Computed values

According to r2SCAN+rVV10, the reaction C (second layer) + Si (top layer) → C (top layer) + Si (second layer) (direct exchange between the top two layers; the two bonded atoms swap places directly, with no adatom or vacancy to help) on Cl-terminated Si(001)-(2×1) under −1.5% biaxial strain (slab model with a 2.29 nm² lateral cell) (remark: not checked against measurements) has a forward activation energy of 3.45 eV and an activation energy of the reverse reaction starting from an intermediate of 2.13 eV. According to HSE06//r2SCAN+rVV10, the reaction HCl(g) → HCl(surface, split or whole) on HCl-adsorbed Si(100) (θ = 5.1 HCl/nm², clean starting surface: p(2×2), buckled dimers) (periodic surface cell, 1.18 nm² in area) (remark: r2SCAN+rVV10 missed its lab check on metals; a rebuilt layer, which a real surface needn't reach) has an integral reaction energy at this coverage, averaged from zero coverage of -2.06 eV and an avg. reaction energy, initial coverage 3.4 nm⁻², final coverage as stated of -0.56 eV. According to ωB97X-D3(BJ), the gas-phase ligand exchange ZrCl4 + SiH2Cl2 → ZrHCl3 + SiHCl3 has an internuclear separation of the reacting Zr–Cl bond in the first reactant of 2.31 Å, a Mayer bond order (MBO) of the reactive Zr–Cl bond in the first reactant of 1.12, a first reactant's Hirshfeld charge on zirconium of 0.63 e, a length of the silicon–hydrogen bond that reacts in the second reactant of 1.47 Å, a Si-H Mayer BO (reacting bond, reactant 2) of 0.94 and a Hirshfeld charge of the silicon atom in the second reactant of 0.35 e. At the r2SCAN+rVV10 level, one Ar atom in AlN (amorphous) (bottleneck in one glass cell, ring composition 5 Al + 5 N, center-to-nearest-atom distance 1.34 Å in the unperturbed host, shortest contact r(Ar···Al) = 2.21 Å) (remark: not checked against measurements; a learned potential made the glass; bonds of the glass change; a lower path may be missing) shows an ETS − E_gas for permeation (TS: highest point of the easiest path through the glass, gas: free-gas reference state) of 7.37 eV, a migration barrier from the lowest-energy site to the highest saddle point on the most favorable path through the glass of 5.17 eV and a zero-point contribution to the permeation barrier of 0.04 eV. At the r2SCAN level, a Sn-on-Mg substitution in cubic MgO (No. 225) (net charge 0 e) (remark: such values missed their lab check) shows an initial-state O 1s BE shift vs. the perfect crystal (avg. of 6 atoms, 2.3 Å from defect center) of 0.00 eV. According to HSE06, L12 InMg3 (No. 221) (geometry optimized at the r²SCAN level) has a ⟨vF⟩ of 13.0 ×10⁵ m/s. At the ωB97X-D3(BJ) level, the reactant complex of the gas-phase ligand exchange Rh(C2H4)2Cp + AlCl3 → Rh(C2H4)2Cl + AlCpCl2 (spin multiplicity 1) shows a d(Rh–C) for the bond broken by the reaction of 2.19 Å, a Mayer bond order (MBO) of the Rh–C bond cleaved during the reaction of 2.25, a d(Al–Cl) for the bond broken by the reaction of 2.15 Å, a Mayer bond order (MBO) of the Al–Cl bond cleaved during the reaction of 1.05, a Rh–Cl distance (bond formed in the reaction) of 3.76 Å and a Rh-Cl MBO (bond formed on reaction) of 0.03. According to LDA, polar orthorhombic (Pca21) Hf0.5Zr0.5O2 ((001) film at +3% biaxial strain, one quasi-random Hf16Zr16O64 cell, single domain, axis 1 the long one and 3 along the polarization as counted from fluorite) (remark: not checked against measurements) has a C11 of 250 GPa, a C22 of 364 GPa, a C33 of 334 GPa, a C23 of 107 GPa, a C13 of 74 GPa and a C12 of 69 GPa. According to r2SCAN+rVV10, an N atom (bonded to 2 C and Sn, and to Mo of the surface; one of 2 alike) of intact adsorbed Sn(NMe2)4 on uncovered (110) face of molybdenum (adsorption density 0.89 nm⁻²) (remark: at best metastable, as a reacted form is lower) has a N–C bond length of 1.45 Å, a N–Sn bond length of 2.30 Å, a r(N_ads–Mo_surf) of 2.22 Å and a height above the topmost non-hydrogen atom of the adsorbate-free surface of 2.3 Å. At the r2SCAN level, interstitial hydrogen in amorphous InGaZnO4 quenched at 270 K/ps (0 charge state, H–Zn bond length 1.79 Å, shortest H···O distance 2.00 Å) (remark: a learned potential made the glass) shows a net Bader charge of H of -0.10 e. At the PBEsol ΔSCF on r2SCAN+rVV10 geometries level, a C atom (bonded to N and 2 C, and to Rh of the surface; one of 2 alike) of intact adsorbed benzotriazole on bare Rh(111) (coverage 1.01 per nm²) (remark: not checked against measurements) shows a core-level C 1s binding-energy shift (relative to C bonded to N and 2 C in gaseous benzotriazole, 1.38, 1.40 and 1.41 Å from its heavy neighbours, after adding the adsorbate-free surface's work function) of -0.53 eV. At the HSE06 + Boltzmann transport with a constant relaxation time level, orthorhombic NbSrO3 (r²SCAN geometry, a < c < b setting) (remark: the same calculation in r2SCAN missed its lab check on Hall coefficients for a constant mean free path) shows an ordinary low-field Hall coefficient RH for B ∥ a at 295 K (negative for electrons) of -3.03 ×10⁻¹⁰ m³/C, an ordinary Hall coefficient R0 at 295 K in a weak field parallel to b (negative for electron-like carriers) of -2.94 ×10⁻¹⁰ m³/C, a low-field ordinary RH (295 K, H ∥ c) of -3.00 ×10⁻¹⁰ m³/C and a direction-averaged ordinary low-field Hall coefficient RH at 295 K (negative for electrons) of -2.99 ×10⁻¹⁰ m³/C.